A two-dimensional crystal of Sn4GeSe10 [C2/m] (number of layers: 1) was studied in LDA, where its electron affinity equals 5.56 eV. In substituting for Al (site 3 of 5) in TiAl3 [I4/mmm] (4.17% In) was studied in AM05, where its near-Fermi-level density of states (DOS, window half-width ≈ 0.4 eV) equals 0.398 states/eV per atom. Within r2SCAN, a neutral zirconium vacancy in Zr2C [P-3m1] (supercell of 27 atoms) is found to have a near-Fermi-level density of states (DOS, window half-width ≈ 0.4 eV) of 0.742 states/eV per atom. A neutral Ti vacancy in Hf5ZrTi2N4 [P1] (36-atom cell) was studied in r2SCAN, where its avg. 1NN radial relaxation around the defect (+ outward, − inward) equals 0.039 angstrom and its maximum host-atom displacement equals 0.102 angstrom.